Calculated properties

[MACE-MPA-0 (machine-learned potential)] K2TlPO4 [Imm2], (100) surface, d_slab = 5.7 Å: E_surf = 0.27 J m-2
[HSE06 hybrid DFT] NaHgPS4 [I-4], (100) surface, d_slab = 12.7 Å (remark: doubtful: it includes the strain energy of another functional's geometry): E_surf = 0.08 J m-2
[MACE-MPA-0 (machine-learned potential)] CuPtSb [Cmce], (001) surface, d_slab = 12.9 Å: E_surf = 1.02 J m-2
[r2SCAN meta-GGA] Ir5Pt [Cmmm], (010) surface, d_slab = 17.3 Å: E_surf = 3.38 J m-2
[DFT-LDA] Zn2InAl2 [I4/mmm], (100) surface, d_slab = 7.9 Å (remark: doubtful: it includes the strain energy of another functional's geometry): E_surf = 0.99 J m-2
[SG4] B3NPAs [Cm], (010) surface, d_slab = 5.9 Å (remark: doubtful: it includes the strain energy of another functional's geometry): E_surf = 0.28 J m-2
[DFT-LDA] CrSi2-type tantalum digermanide, (11-20) surface, d_slab = 6.6 Å (remark: doubtful: it includes the strain energy of another functional's geometry): E_surf = 1.87 J m-2
[PET-OMat-S (machine-learned potential)] NiCuF6 [R-3], (11-20) surface, d_slab = 12.2 Å: E_surf = 0.52 J m-2
[r2SCAN meta-GGA] BaPtSi3 [I4mm], (100) surface, 11.0 Å film: E_surf = 0.86 J m-2
[r²SCAN+rVV10] ScZn2 [P6/mmm], (11-20) surface, d_slab = 6.4 Å: E_surf = 1.84 J m-2
[SevenNet-l3i5 (machine-learned potential)] zinc metagermanate ilmenite, (10-11) surface, d_slab = 8.2 Å: E_surf = 1.13 J m-2
[DFT (PBEsol)] Sc2Pt2In [P4/mbm], (100) surface, 11.3 Å film: E_surf = 1.62 J m-2
[DFT-LDA] NaCa3Bi2H [Immm], (100) surface, 4.6 Å film (remark: doubtful: it includes the strain energy of another functional's geometry): E_surf = 0.72 J m-2
[DFT-LDA] nickel germanide [P6/mmm], (10-10) surface, d_slab = 14.3 Å (remark: doubtful: it includes the strain energy of another functional's geometry): E_surf = 1.68 J m-2
[r²SCAN+SOC] CaSb [P63/mmc], (11-20) surface, d_slab = 14.2 Å (remark: doubtful: the k-mesh, or the interpolation on it, may be too coarse): E_surf = 0.57 J m-2
[HSE06 hybrid DFT] Ru2PtNiAl4 [P4mm], (110) surface, d_slab = 4.3 Å (remark: doubtful: it includes the strain energy of another functional's geometry): E_surf = 2.15 J m-2
[r2SCAN meta-GGA] FrAlPo2 [C2/c], (100) surface, d_slab = 11.2 Å: E_surf = 0.17 J m-2
[DFT (PBEsol)] MgPbSnSe3 [P3m1], (11-20) surface, d_slab = 10.3 Å: E_surf = 0.47 J m-2
[HSEsol] Ti2MoC3 [Pnma], (001) surface, 13.7 Å film (remark: doubtful: it includes the strain energy of another functional's geometry): E_surf = 3.71 J m-2
[r2SCAN meta-GGA] CoCu5Al4 [C2/m], (010) surface, d_slab = 7.9 Å: E_surf = 1.49 J m-2
[WC] BeCN2 [I-4m2], (100) surface, 8.9 Å film (remark: doubtful: it includes the strain energy of another functional's geometry): E_surf = 0.49 J m-2
[PET-OMat-S (machine-learned potential)] Y6FeSn2 [P-62m], (10-10) surface, d_slab = 7.0 Å: E_surf = 0.95 J m-2
[EAM (force field)] Pd5Ag [P4/mmm], (110) surface, d_slab = 11.7 Å: E_surf = 1.50 J m-2
[HSEsol+SOC] Sc2HfCu [P4/mmm], (110) surface, d_slab = 8.9 Å (remark: doubtful: it includes the strain energy of another functional's geometry): E_surf = 1.42 J m-2
[DFT-LDA] Pb2CdSTe2 [P-3m1], (11-20) surface, 6.5 Å film (remark: doubtful: it includes the strain energy of another functional's geometry): E_surf = 0.48 J m-2
[r2SCAN meta-GGA] Au7Ag6 [R-3m], (10-11) surface, d_slab = 4.6 Å: E_surf = 0.91 J m-2
[DFT (PBEsol)] rutile tin dioxide, (101) surface, d_slab = 13.3 Å: E_surf = 1.57 J m-2
[HSE12s] Na2BaSiSe4 [I-42m], (100) surface, d_slab = 7.4 Å (remark: doubtful: it includes the strain energy of another functional's geometry): E_surf = 0.31 J m-2
[vdW-DF-cx] Ca3FeN3 [Cmcm], (001) surface, 12.4 Å film (remark: doubtful: it includes the strain energy of another functional's geometry): E_surf = 1.00 J m-2
[optB88-vdW] PtCu2 [I41/amd], (001) surface, d_slab = 16.7 Å (remark: doubtful: it includes the strain energy of another functional's geometry): E_surf = 2.01 J m-2
[mBEEF] Ba2SrSeO6 [Fm-3m], (110) surface, d_slab = 8.8 Å (remark: doubtful: it includes the strain energy of another functional's geometry): E_surf = 1.17 J m-2
[r2SCAN meta-GGA] Y2ScGe2 [P4/mbm], (100) surface, d_slab = 3.6 Å: E_surf = 1.61 J m-2